Computed values

formula & space group & method & result \\
\hline
UBi$_{2}$AgS$_{6}$ & R3 & r2SCAN+rVV10 & d$_{NN}$(Ag–S) 2.59 angstrom; d$_{NN}$(U–S) 2.61 angstrom; d$_{NN}$(Bi–S) 2.79 angstrom \\
AgMnP$_{2}$O$_{8}$ & P-1 & r2SCAN+U & d$_{NN}$(P–O) 1.53 angstrom; d$_{NN}$(Mn–O) 1.87 angstrom; d$_{NN}$(Ag–O) 2.05 angstrom \\
AlCu$_{2}$PtSc$_{4}$ & R-3m & DFT-r2SCAN & d$_{NN}$(Sc–Cu) 2.73 angstrom; d$_{NN}$(Sc–Pt) 2.75 angstrom; d$_{NN}$(Sc–Al) 2.88 angstrom \\
ZrNi4Zn8 & I4/mmm & DFT-r2SCAN & d$_{NN}$(Ni–Zn) 2.44 angstrom; d$_{NN}$(Zr–Zn) 2.84 angstrom \\
Na4Pm3YS8 & R-3m & DFT-r2SCAN & d$_{NN}$(Y–S) 2.77 angstrom; d$_{NN}$(Pm–S) 2.82 angstrom; d$_{NN}$(Na–S) 2.93 angstrom \\
PmPr$_{2}$K$_{3}$O$_{6}$ & C2/m & DFT-r2SCAN & d$_{NN}$(Pm–O) 2.40 angstrom; d$_{NN}$(Pr–O) 2.44 angstrom; d$_{NN}$(K–O) 2.82 angstrom \\
Fr3Rb(TeO3)2 & P-3m1 & r2SCAN+rVV10 & d$_{NN}$(Te–O) 1.86 angstrom; d$_{NN}$(Rb–O) 2.82 angstrom; d$_{NN}$(Fr–O) 3.15 angstrom \\
PtAg$_{2}$NaCl$_{8}$ & P2/m & r2SCAN+rVV10 & d$_{NN}$(Pt–Cl) 2.33 angstrom; d$_{NN}$(Ag–Cl) 2.51 angstrom; d$_{NN}$(Na–Cl) 2.75 angstrom \\